With rev-vdW-DF2, we obtain for H2S adsorbate on the clean (100) surface of copper (adsorbed without dissociation, 0.99/nm²) a shortest bond length between an S atom of the adsorbate and an Cu atom of the surface of 2.38 Å.